DFT results

Crystal & Space group & Method & Remark & Enthalpy of formation [eV/atom] & lab value \\
\hline
gallium vanadate & Fd3̄m & HSE06 & - & -2.07 & - \\
TiInSb & P4/nmm & r2SCAN+SOC & - & -0.22 & - \\
Nb₄GeSn₃ & P4̄3m & PBEsol & - & 1.29 & - \\
Ba₃La₄O₉ & R3̄ & r2SCAN+rVV10 & - & -3.31 & - \\
PdRh₂Pt & I4̄m2 & TM & - & 0.02 & - \\
ScZrNi₂ & P4/mmm & MACE-MPA-0 (machine-learned potential) & - & -0.43 & - \\
MgHgZn₂Se₄ & P4̄m2 & PBEsol & - & -0.67 & - \\
rhombohedral indium oxide & - & r2SCAN & - & -1.83 & formation enthalpy -925.92 kJ/mol (α, 298 K) \\
CaAuAlSi₂ & I4̄m2 & PBEsol & - & -0.44 & - \\
In3P2Sb & P-4m2 & HSE06 & - & -0.26 & - \\
Ca4Cu & Pm-3m & HSE06 & - & 0.02 & - \\
VMoSe₃Te & P3m1 & rVV10 & - & -0.50 & - \\
Sr₄ZnIn & P4/mmm & PBEsol & - & -0.22 & - \\
SrRuSi₃ & I4mm & PET-OMat-S (machine-learned potential) & - & -0.42 & - \\
Y₂Pt₃PdSi₂ & P3m1 & rev-vdW-DF2 & doubtful: it includes the strain energy of another functional's geometry & -1.01 & - \\
CaAgZnSi₂ & I4̄m2 & PBEsol+SOC & doubtful: it includes the strain energy of another functional's geometry & -0.36 & - \\